Computed values

In₃GaSe₃S [Cm, No. 8], freestanding sheet, 1L by HSE06@PBE -> calculated electronic band gap 2.3 eV
Cd2ZnSSe2 [Cm], (010) surface, 6.3 Å film by HSE06@PBE -> E_vac − E_CBM 3.9 eV
SnGeS2Se2 [Pm], sheet, 2 layers by DFT-LDA -> energy of cleavage 0.2 J/m2
IrCo [R-3m, No. 166], (11-20) surface, slab thickness = 8.0 Å by DFT (PBE) (remark: not the ground state) -> E_vac − E_F 4.6 eV
Na₃SbSeS₃ [R3m, No. 160], substitutional Sn on the Sb site (SnSb), 1 in every 4 substituted by PW91 (remark: doubtful: it includes the strain energy of another functional's geometry) -> substitutional energy 0.0 eV
NbWSe3Te [P3m1], neutral Cu interstitial, 24-atom cell by rVV10 -> average DOS within approximately ±0.4 eV of the Fermi level 0.395 states/eV per atom
Si₉Ge₃N₁₆ [P1, No. 1], substitutional C on the N site (CN) (site 3 of 16), 1 in every 16 substituted by HSE06 hybrid DFT -> calculated widest DOS gap near the Fermi level E_F 3.018 eV, calculated energy of the lowest unoccupied state relative to the highest occupied state 2.332 eV, total spin moment m_s of the cell 1 μ_B, highest spin magnetic moment among all atomic sites 0.382 μ_B
hafnium titanate [I-4m2, No. 119], (100) surface, slab thickness = 7.8 Å by WC -> E_vac − E_VBM 6.7 eV
Cd₂SSe [P3m1, No. 156], substitutional As on the S site (AsS) (site 2 of 2), doped with 12.5% arsenic by HSE06 hybrid DFT (remark: doubtful) -> total spin moment m_s of the cell 0.000 μ_B, highest spin magnetic moment among all atomic sites 0.000 μ_B
tolbachite (copper(II) chloride), freestanding sheet, thickness of 2 layers by PBE+D3(BJ) -> E_vac − E_CBM 6.4 eV
WReO₆ [P4/mmm, No. 123], neutral missing Re atom (VRe), 32-atom supercell by DFT (PBE) (remark: doubtful) -> average DOS within approximately ±0.4 eV of the Fermi level 0.442 states/eV per atom
2H-silicon carbide by GFN1-xTB (tight binding) -> VRH shear modulus G 132.9 GPa, VRH-averaged elastic modulus E 327.1 GPa, ΔE_mix vs. P63/mmc Si and P63/mmc C 46.49 meV atom⁻¹, ν_VRH 0.231, isotropic aggregate V_P 11.36 km/s, S-wave velocity of the polycrystalline material 6.721 km/s [lab value: SiC (phase not stated): shear modulus = 169 GPa (296 K, listed among synthetic fibers), Young's modulus = 440 GPa (ceramic, highly dense), Poisson's ratio = 0.16 (ceramic, hot pressed), longitudinal speed of sound = 11.7 km/s (ceramic, armour-grade tile, density 3.155 g/cm3, ultrasonic), transverse speed of sound = 7.5 km/s (ceramic, 298 K, hot-pressed)]
Sc₃InN₄ [R-3m, No. 166], substitutional Zn on the In site (ZnIn), 1 in every 4 substituted by DFT (PBEsol) -> substitutional energy 0.9 eV
SiGe [Cmc2₁, No. 36], substitutional Ga on the Si site (GaSi), 6.25% Ga-doped, under +2.4% (10-10) epitaxial strain by PW91 -> calculated energy of the lowest unoccupied state relative to the highest occupied state 0.000 eV
Mo₃WSi₈ [Immm, No. 71] by PET-MAD-S 1.6 (machine-learned potential) -> V/N 13 A^3/atom
Mo₁₂CoPtAl₂ [Fm-3, No. 202] by MACE-MPA-0 (machine-learned potential) -> VRH shear modulus G 91.27 GPa, VRH-averaged elastic modulus E 244.1 GPa, highest phonon frequency at q = 0 for the cell used in the calculation 309.9 1/cm, ΔH_mix relative to Mo₆PtAl (Pm-3) and Mo₆CoAl (Pm-3) 4.191 meV atom⁻¹
LiInO2 [I41/amd], (100) surface, 8.7 Å film by DFT (PBEsol) -> specific surface energy 0.8 J/m2
NiSi₃P₄ [I-42m, No. 121], neutral Ni-on-P antisite (NiP), vs. pure elements, 32 atoms/cell by DFT (PBEsol) -> formation enthalpy 1.4 eV
MgZnO₂ [Pmn2₁, No. 31] by HSE06@PBE -> calculated widest DOS gap near the Fermi level E_F 3.529 eV, calculated energy of the lowest unoccupied state relative to the highest occupied state 3.529 eV [lab value: Mg0.5Zn0.5O (alloy): band gap = 4.5 eV (film, metastable solid solution)]
ilmenite NiTiO3 [R-3], (0001) surface, 18.4 Å film by PBEsol+U -> highest spin magnetic moment among all atomic sites 1.700 μ_B
rutile-type iridium oxide, neutral missing O atom (VO), 24-atom supercell, Ir-rich conditions by DFT (PBE) (remark: doubtful: it includes the strain energy of another functional's geometry) -> formation enthalpy 2.0 eV
Mn2RuGe [Ama2], (100) surface, 6.1 Å film by DFT (PBEsol) -> mean nearest-neighbour distance 2.487 Å, slab thickness between the outermost nuclei 4.549 Å, closest atom–atom distance 2.445 Å
NaLiNb₂O₆ [R3, No. 146], substitutional Hg on the Li site (HgLi), 1 in every 4 substituted by DFT (PBE) -> total spin moment m_s of the cell 1 μ_B, highest spin magnetic moment among all atomic sites 0.237 μ_B
bcc tantalum, (110) surface, slab thickness = 16.4 Å by DFT (PBE) -> specific surface energy 2.3 J/m2 [lab value: Ta (Im-3m): mean surface energy = 2.5 J/m² (solid-vapor, at the melting point)]
Na₄H₃F [P4/mmm, No. 123] by DFT (PBEsol) -> calculated electronic band gap 3.8 eV
InGaS2 [R3m] by PET-OMAD-S+D3(BJ) (machine-learned potential) -> V/N 22 A^3/atom
NbNO [I4₁md, No. 109], (100) surface, slab thickness = 3.9 Å by SCAN -> E_vac − E_CBM 4.9 eV
Ba4S3O [Pm-3m] by DFT-LDA -> hole effective mass m_h* harmonically averaged over directions 1.121 mₑ
ZrNi₄Zn [F-43m, No. 216], substitutional Nb on the Zr site (NbZr), 1 in every 4 substituted by MACE-MPA-0 (machine-learned potential) -> substitutional energy 1.0 eV
PtPdSi [I-4m2, No. 119], (100) surface, slab thickness = 6.1 Å by PW91 (remark: doubtful: it includes the strain energy of another functional's geometry) -> specific surface energy 1.2 J/m2
cobalt digermanide [P-3m1, No. 164], (10-10) surface, slab thickness = 5.3 Å by DFT (PBE) (remark: doubtful) -> highest spin magnetic moment among all atomic sites 0.688 μ_B
Mg₃ZnO₄ [P3m1, No. 156], (11-20) surface, slab thickness = 4.9 Å by WC (remark: doubtful: it includes the strain energy of another functional's geometry) -> specific surface energy 1.4 J/m2